First-principles data

Within r2SCAN+rVV10, BeV₂O₆ (#5) is found to have a theoretical least direct gap of 2.85 eV. PbGe₂Br₃Cl₃ (#143) was studied in optB86b-vdW, where its theoretical least direct gap equals 2.47 eV. Within HSE, InAlS₂ (#15) is found to have a theoretical least direct gap of 1.36 eV. Within r²SCAN, AsSeI (#156) is found to have a theoretical least direct gap of 1.49 eV. MgInCl₃ (#160) was studied in r2SCAN+rVV10, where its theoretical least direct gap equals 3.74 eV. Ba₂SrTeO₆ (#148) was studied in HSE, where its theoretical least direct gap equals 5.52 eV. Cs₃Ca₂H₄F₃ (#139) was studied in HSE, where its theoretical least direct gap equals 4.77 eV. Zn₂As₃Br (#9) was studied in HSE, where its theoretical least direct gap equals 2.41 eV, its density equals 4.77 g/cm³ and its energy above competing phases equals 93 meV/atom. RbMnS₂ (#15) was studied in HSE, where its theoretical least direct gap equals 1.47 eV. Within HSE, LiBa₂AgAs₂ (#187) is found to have a theoretical least direct gap of 1.15 eV. Within HSE, Rb2PtS2 (Immm) is found to have a theoretical least direct gap of 3.06 eV. Within HSE, chalcopyrite CuInS₂ is found to have a theoretical least direct gap of 1.20 eV. Measurements on it find a band gap of 1.55 eV (bulk).